DFT results

r²SCAN gives cubic AuSbS in P213, #198 a free-carrier plasma energy without interband screening of 3.07 eV, a ħω of the lowest plasmon of 16.62 eV, a −ε1/ε2 at 633 nm of 0.07, a solar absorptivity of the opaque material of 48 %, a luminous transmittance T_lum for a 10 nm thin film of 36 % and an average interband dielectric loss factor ε″ over the 800–2500 nm band of 28. r²SCAN predicts that monoclinic La2PdAg in P21/m, #11 has a free-carrier plasma energy without interband screening of 3.62 eV, a minimum unscreened plasma energy over polarizations of 3.12 eV, a ħω of the lowest plasmon of 10.79 eV, a −ε1/ε2 at 633 nm of 0.30, a solar absorptivity of the opaque material of 42 % and a luminous transmittance T_lum for a 10 nm thin film of 37 %. r²SCAN gives rhombohedral Zr2Zn2C in R-3m, #166 a free-carrier plasma energy without interband screening of 3.58 eV, a minimum unscreened plasma energy over polarizations of 3.13 eV, a ħω of the lowest plasmon of 15.76 eV, a −ε1/ε2 at 633 nm of 0.19, a solar absorptivity of the opaque material of 40 % and a luminous transmittance T_lum for a 10 nm thin film of 18 %. r²SCAN predicts that tetragonal CrFe8 in I4/mmm, #139 has a free-carrier plasma energy without interband screening of 4.67 eV, a minimum unscreened plasma energy over polarizations of 4.56 eV, a ħω of the lowest plasmon of 9.10 eV, a −ε1/ε2 at 633 nm of 0.02, a solar absorptivity of the opaque material of 38 % and a luminous transmittance T_lum for a 10 nm thin film of 18 %. r2SCAN+rVV10 predicts that orthorhombic Ca2YTe3 in Immm, #71 has a free-carrier plasma energy without interband screening of 3.43 eV, a minimum unscreened plasma energy over polarizations of 3.06 eV, a ħω of the lowest plasmon of 1.45 eV, an optical transparency window width ΔE above the plasmon of 1.02 eV, a solar absorptivity of the opaque material of 68 % and a luminous transmittance T_lum for a 10 nm thin film of 86 %. r²SCAN gives tetragonal Pd2PtZn in P4/mmm, #123 a free-carrier plasma energy without interband screening of 6.20 eV, a minimum unscreened plasma energy over polarizations of 6.06 eV, a −ε1/ε2 at 633 nm of 0.49, a solar absorptivity of the opaque material of 30 %, a luminous transmittance T_lum for a 10 nm thin film of 22 % and a hyperbolic bandwidth of 0.00 eV. r²SCAN predicts that monoclinic CaAu3InAl in C2/c, #15 has a free-carrier plasma energy without interband screening of 4.37 eV, a minimum unscreened plasma energy over polarizations of 3.03 eV, a ħω of the lowest plasmon of 10.36 eV, a −ε1/ε2 at 633 nm of 0.83, a solar absorptivity of the opaque material of 28 % and a luminous transmittance T_lum for a 10 nm thin film of 24 %. r²SCAN predicts that tetragonal Ag8As in I4/mmm, #139 has a free-carrier plasma energy without interband screening of 5.07 eV, a minimum unscreened plasma energy over polarizations of 4.94 eV, a −ε1/ε2 at 633 nm of 1.0, a solar absorptivity of the opaque material of 27 %, a luminous transmittance T_lum for a 10 nm thin film of 31 % and a hyperbolic bandwidth of 0.00 eV. r²SCAN predicts that trigonal HfNbSnB in P-3m1, #164 has a free-carrier plasma energy without interband screening of 3.46 eV, a minimum unscreened plasma energy over polarizations of 3.27 eV, a ħω of the lowest plasmon of 18.34 eV, a solar absorptivity of the opaque material of 47 %, a luminous transmittance T_lum for a 10 nm thin film of 24 % and a hyperbolic bandwidth of 0.00 eV. r²SCAN gives tetragonal Fe3Al in I4/mmm, #139 a free-carrier plasma energy without interband screening of 6.23 eV, a minimum unscreened plasma energy over polarizations of 6.17 eV, a ħω of the lowest plasmon of 18.51 eV, a −ε1/ε2 at 633 nm of 0.07, a solar absorptivity of the opaque material of 38 % and a luminous transmittance T_lum for a 10 nm thin film of 25 %. r²SCAN gives NbNiRhIr in Pmmm a free-carrier plasma energy without interband screening of 4.32 eV, a minimum unscreened plasma energy over polarizations of 3.88 eV, a ħω of the lowest plasmon of 9.26 eV, a solar absorptivity of the opaque material of 37 %, a luminous transmittance T_lum for a 10 nm thin film of 8 % and a hyperbolic bandwidth of 0.00 eV. r²SCAN predicts that rhombohedral MgHf3Rh4 in R-3m, #166 has a free-carrier plasma energy without interband screening of 5.06 eV, a minimum unscreened plasma energy over polarizations of 4.93 eV, a ħω of the lowest plasmon of 12.67 eV, a solar absorptivity of the opaque material of 47 %, a luminous transmittance T_lum for a 10 nm thin film of 43 % and a hyperbolic bandwidth of 0.00 eV. r²SCAN predicts that tetragonal MgPd5Te in P4/mmm, #123 has a free-carrier plasma energy without interband screening of 3.38 eV, a minimum unscreened plasma energy over polarizations of 3.00 eV, a −ε1/ε2 at 633 nm of 0.52, a solar absorptivity of the opaque material of 35 %, a luminous transmittance T_lum for a 10 nm thin film of 22 % and a hyperbolic bandwidth of 0.00 eV. r²SCAN predicts that orthorhombic La2PdGa3 in Fmmm, #69 has a free-carrier plasma energy without interband screening of 2.91 eV, a minimum unscreened plasma energy over polarizations of 2.72 eV, a ħω of the lowest plasmon of 12.66 eV, a solar absorptivity of the opaque material of 47 %, a luminous transmittance T_lum for a 10 nm thin film of 35 % and a hyperbolic bandwidth of 0.00 eV. r²SCAN gives tetragonal SrRhPdSn2 in P4/nmm, #129 a free-carrier plasma energy without interband screening of 4.42 eV, a minimum unscreened plasma energy over polarizations of 3.00 eV, a ħω of the lowest plasmon of 11.26 eV, a −ε1/ε2 at 633 nm of 0.74, a solar absorptivity of the opaque material of 34 % and a luminous transmittance T_lum for a 10 nm thin film of 47 %. r²SCAN gives orthorhombic ordered Zr0.75Ti0.25Ru in Pmmm, #47 a free-carrier plasma energy without interband screening of 4.67 eV, a minimum unscreened plasma energy over polarizations of 4.48 eV, a ħω of the lowest plasmon of 12.14 eV, a solar absorptivity of the opaque material of 44 %, a luminous transmittance T_lum for a 10 nm thin film of 17 % and a hyperbolic bandwidth of 0.00 eV. r²SCAN predicts that orthorhombic PtCuAg2 in Pmm2, #25 has a free-carrier plasma energy without interband screening of 6.23 eV, a minimum unscreened plasma energy over polarizations of 5.65 eV, a −ε1/ε2 at 633 nm of 0.41, a solar absorptivity of the opaque material of 33 %, a luminous transmittance T_lum for a 10 nm thin film of 28 % and a hyperbolic bandwidth of 0.00 eV. r²SCAN gives tetragonal Th2Cu in I4/mcm, #140 a free-carrier plasma energy without interband screening of 4.24 eV, a minimum unscreened plasma energy over polarizations of 3.82 eV, a ħω of the lowest plasmon of 13.39 eV, a −ε1/ε2 at 633 nm of 0.75, a solar absorptivity of the opaque material of 24 % and a luminous transmittance T_lum for a 10 nm thin film of 13 %. r²SCAN predicts that orthorhombic TiTaP in Pnma, #62 has a free-carrier plasma energy without interband screening of 3.13 eV, a minimum unscreened plasma energy over polarizations of 2.81 eV, a ħω of the lowest plasmon of 21.00 eV, a solar absorptivity of the opaque material of 43 %, a luminous transmittance T_lum for a 10 nm thin film of 19 % and a hyperbolic bandwidth of 0.00 eV. r²SCAN gives ErAgSn in P-62m a free-carrier plasma energy without interband screening of 1.69 eV, a minimum unscreened plasma energy over polarizations of 1.37 eV, a ħω of the lowest plasmon of 13.55 eV, a solar absorptivity of the opaque material of 50 %, a luminous transmittance T_lum for a 10 nm thin film of 21 % and a hyperbolic bandwidth of 0.00 eV. r²SCAN predicts that rhombohedral Sc4Ni3Ga in R-3m, #166 has a free-carrier plasma energy without interband screening of 4.36 eV, a minimum unscreened plasma energy over polarizations of 4.00 eV, a ħω of the lowest plasmon of 13.77 eV, a solar absorptivity of the opaque material of 43 %, a luminous transmittance T_lum for a 10 nm thin film of 41 % and a hyperbolic bandwidth of 0.00 eV. r²SCAN predicts that tetragonal CaNi2AsP in I4mm, #107 has a free-carrier plasma energy without interband screening of 4.56 eV, a minimum unscreened plasma energy over polarizations of 4.27 eV, a ħω of the lowest plasmon of 3.04 eV, an optical transparency window width ΔE above the plasmon of 0.00 eV, a solar absorptivity of the opaque material of 47 % and a luminous transmittance T_lum for a 10 nm thin film of 32 %. r²SCAN predicts that Zr2Ti2GeSi in P4mm has a free-carrier plasma energy without interband screening of 3.40 eV, a minimum unscreened plasma energy over polarizations of 2.33 eV, a ħω of the lowest plasmon of 17.18 eV, a solar absorptivity of the opaque material of 47 %, a luminous transmittance T_lum for a 10 nm thin film of 24 % and a hyperbolic bandwidth of 0.00 eV. r²SCAN gives tetragonal VCo3In2 in P4/mmm, #123 a free-carrier plasma energy without interband screening of 2.65 eV, a minimum unscreened plasma energy over polarizations of 1.59 eV, a ħω of the lowest plasmon of 14.11 eV, a solar absorptivity of the opaque material of 44 %, a luminous transmittance T_lum for a 10 nm thin film of 18 % and a hyperbolic bandwidth of 0.00 eV. r²SCAN predicts that tetragonal Sc4Ag3Al in P4/mmm, #123 has a free-carrier plasma energy without interband screening of 3.98 eV, a minimum unscreened plasma energy over polarizations of 2.85 eV, a −ε1/ε2 at 633 nm of 0.29, a solar absorptivity of the opaque material of 44 %, a luminous transmittance T_lum for a 10 nm thin film of 38 % and an average interband dielectric loss factor ε″ over the 800–2500 nm band of 25. r²SCAN gives Ag4Zn8Al in Pmm2 a free-carrier plasma energy without interband screening of 6.70 eV, a minimum unscreened plasma energy over polarizations of 5.67 eV, a ħω of the lowest plasmon of 11.33 eV, a −ε1/ε2 at 633 nm of 0.70, a solar absorptivity of the opaque material of 23 % and a luminous transmittance T_lum for a 10 nm thin film of 20 %. r²SCAN gives orthorhombic Sc2Ni3Rh3 in Pmmm, #47 a free-carrier plasma energy without interband screening of 4.51 eV, a minimum unscreened plasma energy over polarizations of 4.27 eV, a ħω of the lowest plasmon of 10.81 eV, a solar absorptivity of the opaque material of 39 %, a luminous transmittance T_lum for a 10 nm thin film of 19 % and a hyperbolic bandwidth of 0.00 eV. r²SCAN gives tetragonal Zr4NbZn3 in P4/mmm, #123 a free-carrier plasma energy without interband screening of 3.70 eV, a minimum unscreened plasma energy over polarizations of 2.25 eV, a ħω of the lowest plasmon of 16.08 eV, a solar absorptivity of the opaque material of 42 %, a luminous transmittance T_lum for a 10 nm thin film of 20 % and a hyperbolic bandwidth of 0.00 eV. r²SCAN gives tetragonal Ba2MgPt3Sn4 in P-4m2, #115 a free-carrier plasma energy without interband screening of 4.28 eV, a minimum unscreened plasma energy over polarizations of 3.51 eV, a ħω of the lowest plasmon of 11.72 eV, a −ε1/ε2 at 633 nm of 0.41, a solar absorptivity of the opaque material of 43 % and a luminous transmittance T_lum for a 10 nm thin film of 40 %. r²SCAN gives orthorhombic BaYPd2Al4 in Amm2, #38 a free-carrier plasma energy without interband screening of 3.64 eV, a minimum unscreened plasma energy over polarizations of 3.11 eV, a ħω of the lowest plasmon of 12.30 eV, a solar absorptivity of the opaque material of 43 %, a luminous transmittance T_lum for a 10 nm thin film of 29 % and a hyperbolic bandwidth of 0.00 eV. r²SCAN predicts that tetragonal Li4RuPdGa2 in P-4m2, #115 has a free-carrier plasma energy without interband screening of 5.01 eV, a minimum unscreened plasma energy over polarizations of 4.58 eV, a ħω of the lowest plasmon of 13.83 eV, a −ε1/ε2 at 633 nm of 0.72, a solar absorptivity of the opaque material of 31 % and a luminous transmittance T_lum for a 10 nm thin film of 30 %. r²SCAN gives cubic SrMgCu4 in F-43m, #216 a free-carrier plasma energy without interband screening of 4.44 eV, a ħω of the lowest plasmon of 8.90 eV, a −ε1/ε2 at 633 nm of 0.98, a solar absorptivity of the opaque material of 31 %, a luminous transmittance T_lum for a 10 nm thin film of 37 % and an average interband dielectric loss factor ε″ over the 800–2500 nm band of 36.